Computed values

reaction H3PO4 + Si(OH)3(OHf(OH)3) → Si(OH)3(OP(O)(OH)2) + Hf(OH)4 in aqueous solution, 1 mol dm⁻³ in pure water, undissociated forms, no explicit solvent by DLPNO-CCSD(T)/CBS//B3LYP-D4 plus ωB97M-V/SMD solvation (remark: checked against only a few measurements) → ΔG at 25 °C 23.4 kJ mol⁻¹
a-In–Ga–Zn–O with cation ratio In:Ga:Zn = 1:1:4, In atom (bonded to 5 O; 3.46 Å from the defect) at interstitial H (charge -1; as a hydroxyl; nearest metals Zn at 2.5 Å, Zn at 2.5 Å, Zn at 2.5 Å, Zn at 2.6 Å and Zn at 3.1 Å) by LAK on r2SCAN geometries (remark: such values missed their lab check, which had only other elements; a learned potential made the glass; metals trap two of the electrons, and in HSE06 such forms are almost never as stable as charge +1) → indium-115 quadrupolar coupling C_Q 247 MHz
a free-standing (110) film of 6 cation layers cut from tetragonal (P42/nmc) HfO2, indexed on a 3.6 × 3.6 × 5.2 Å cell, 2×1 cell, bare, held to its symmetry by one-shot HSE06 on r2SCAN+rVV10 orbitals and geometries (remark: not checked against measurements; keeps its phase only while its symmetry is held) → E_surf (mean of both faces) 1.86 J/m2, energy with respect to the bulk monoclinic (P21/c) phase 660.0 meV per cation
step H2O* + F* → HF* + OH* on Ir(111) with a preadsorbed F coverage of 13.6 nm⁻², surface cell area 1.03 nm² by optB88-vdW//rev-vdW-DF2 (remark: the same calculation in rev-vdW-DF2 missed its lab check on clean surfaces' barriers; the clean surface's value is doubtful; the barrier may be too low, as DFT didn't follow the whole path) → ΔΔE_TS (covered − clean, each vs. gas phase) -1.07 eV
InP [F-43m], four-layer hexagonal inclusion on (111), both boundaries taken together by PBEsol on r2SCAN geometries (remark: not checked against measurements) → fault energy per unit area 41.1 mJ/m²
K3Au5Pb [Imma], r2SCAN-relaxed structure, a < c < b by HSE06 hybrid DFT → ballistic conductance per unit area across the (001) plane 0.132 ×10¹⁵ S/m², ballistic conductance per unit area across the (100) plane 0.233 ×10¹⁵ S/m², ballistic conductance per unit area across the (010) plane 0.106 ×10¹⁵ S/m², ballistic conductance per unit area across the (110) plane 0.229 ×10¹⁵ S/m², ballistic conductance per unit area across the (101) plane 0.210 ×10¹⁵ S/m², ballistic conductance per unit area across the (011) plane 0.128 ×10¹⁵ S/m²
dissociation of adsorbed Mo(NH2)(CO)2 into adsorbed Mo(NH)(CO)2 and H on Mo/N-terminated β-Mo2N(001) by RPBE//rev-vdW-DF2 (remark: the surface itself rearranges) → forward activation barrier from the adsorbed reactant 2.38 eV
inward diffusion of B at the Ru/Si-terminated CsCl-type RuSi(110) surface, 1.4 B/nm², most stable surface site → most stable subsurface site within the top 2.15 Å by rev-vdW-DF2 (remark: not checked against measurements) → zero-point-exclusive overall barrier height 0.18 eV, ZPE correction to the activation energy -0.03 eV, frequency factor at 300 °C 7e+12 s⁻¹
an isolated pair of neutral Li and Ir atoms, lowest electronic state found, classical scattering by the repulsive part of the potential, by centre-of-mass energy by scalar-relativistic CCSD(T) (remark: not checked against measurements) → momentum-transfer cross section at 100 eV 2.04 Å², momentum-transfer cross section at 300 eV 1.14 Å², momentum-transfer cross section at 1000 eV 0.526 Å², momentum-transfer cross section at 3000 eV 0.224 Å²
corundum (Al2O3), bromine substitutional on oxygen, N↑ − N↓ equivalent to 2 μB at q = +3 and 1 μB at q = +2 by r2SCAN meta-GGA (remark: one charge is never the lowest (negative U); the spin is unsure; one charge would lose its carrier to a band; such values missed their lab check) → ħΩ (charge +3, +3/+2 configuration coordinate) 40 meV, structural relaxation energy of the q = +2 state from the atomic positions of the q = +3 state 0.98 eV, HR factor, q = +2, starting at the q = +3 geometry 17, ħΩ (charge +2, +3/+2 configuration coordinate) 44 meV, luminescence band width at 0 K for capture of an electron by the defect with charge +3 0.60 eV
cyclic C(CH2CH3)CCHCHCH adsorbed on the Ru(10-15) surface by optB88-vdW//rev-vdW-DF2 (remark: the same calculation in rev-vdW-DF2 missed its lab check) → formation energy with CH4(g) and H2(g) as reference states 4.91 eV
amorphous In-Ga-O with In:Ga = 3:1, In atom (bonded to 5 O; 3.69 Å from the defect) at an O vacancy holding one H (charge +1; as H on metal; the missing O was bonded to 2 In and 2 Ga; nearest metals Ga at 2.0 Å, In at 2.1 Å, Ga at 2.3 Å, In at 2.7 Å and Ga at 3.3 Å) by LAK on r2SCAN geometries (remark: such values missed their lab check, which had only other elements; a learned potential made the glass; the sign means little, as η is near 1) → indium-115 quadrupolar coupling C_Q 211 MHz
Si-N bond breaking by H2O (H3PO4-assisted, aqueous, Si3N4 cluster model Si(NHSiH3)3-NH2), 3 added explicit waters, c(etchant) = 1 mol/L, along the associative path by LC-ωPBE-D3(BJ)/SMD//B3LYP-D4 (remark: this method missed its lab check) → Gibbs free energy of the product complex relative to the separated reactants at 25 °C -68.2 kJ mol⁻¹
MoCl5⁻ + AsH3 channel of dissociative attachment to MoCl5(AsH3) in the gas phase by PBE0-D3(BJ)//ωB97X-D3(BJ) (remark: not checked against measurements) → thermodynamic threshold (T = 0 K) -3.61 eV
gas-phase oxidative addition of NH3 to Rh(acac) giving RhH(acac)(NH2), acac: acetylacetonate by CCSD(T)//ωB97X-D3(BJ) (remark: the same calculation in ωB97M-V missed its lab check on transition metals' reaction enthalpies; a ground state's spin is unsure) → enthalpy of reaction at 298 K -99.0 kJ mol⁻¹
IrGe4 [P3121], r2SCAN structure by r2SCAN meta-GGA → ballistic conductance per unit area across the (0001) plane 0.263 ×10¹⁵ S/m², ballistic conductance per unit area across the (10-10) plane 0.121 ×10¹⁵ S/m², ballistic conductance per unit area across the (11-20) plane 0.119 ×10¹⁵ S/m², ballistic conductance per unit area across the (10-11) plane 0.183 ×10¹⁵ S/m²